DFT results

a-InGaZnO (In:Ga:Zn = 3:2:1), In atom (bonded to 5 O at 2.03 to 2.44 Å), defect-free, quenched sample 2 | r2SCAN with semicore states (remark: such values missed their lab check, which had only other elements; a learned potential made the glass) | nuclear quadrupole interaction constant C_Q(¹¹⁵In): -289 MHz
amorphous InGaZnO4 (cooled at 3 K/ps), In atom (bonded to 6 O; 3.70 Å from the defect) at an O vacancy holding one H (charge +1; as H on metal; the missing O was bonded to 2 Ga and 1 Zn; nearest metals Ga at 1.8 Å, Ga at 2.0 Å, Zn at 2.7 Å, Zn at 2.9 Å and Zn at 3.2 Å) | r²SCAN (remark: such values missed their lab check, which had only other elements; a learned potential made the glass) | nuclear quadrupole interaction constant C_Q(¹¹⁵In): 188 MHz | EFG asymmetry parameter η: 0.70
a-InGaZnO (In:Ga:Zn = 10:1:1), In atom (bonded to 6 O; 3.17 Å from the defect) at interstitial H (charge -1; as a hydroxyl; nearest metals In at 2.6 Å, Zn at 2.6 Å, In at 2.7 Å, In at 2.8 Å and Zn at 2.9 Å) | LAK on r2SCAN geometries (remark: such values missed their lab check, which had only other elements; a learned potential made the glass; it may ionize in a larger cell; metals trap two of the electrons, and in HSE06 such forms are almost never as stable as charge +1) | nuclear quadrupole interaction constant C_Q(¹¹⁵In): -232 MHz
amorphous indium-gallium oxide (3:1 In:Ga), In atom (bonded to 5 O; 3.69 Å from the defect) at an O vacancy (charge 0; the missing O was bonded to 3 In; nearest metals In at 1.7 Å, In at 2.0 Å, In at 2.1 Å, In at 3.7 Å and In at 3.7 Å) | LAK on r2SCAN geometries (remark: such values missed their lab check, which had only other elements; a learned potential made the glass; the structure isn't a minimum in HSE06; it may ionize in a larger cell) | nuclear quadrupole interaction constant C_Q(¹¹⁵In): -254 MHz